Within r²SCAN, Mo on Zn's site in wurtzite ZnO (P63mc) (charge +3, 1 unpaired electron) is found to have a Mo self-force constant along the softest principal axis of 24.2 eV/Å², an intermediate principal value of the onsite force-constant tensor Φ$_{ii}$ of the molybdenum atom of 24.7 eV/Å² and an on-site force constant of Mo along the stiffest direction of 47.4 eV/Å².
Within PBEsol, a Sb adatom on Pd(100) is found to have a closest Pd separation at the diffusion saddle point (lowest-barrier hop) of 2.45 Å, an adatom z coordinate at the saddle point of the easiest hop, with the clean surface's topmost atom at z = 0 of 1.90 Å, a Bader charge at the transition state for the most favourable hop of 0.54 e and a magnitude of the adatom's Hirshfeld spin moment at the transition state of the lowest-barrier hop of 0.00 μ_B.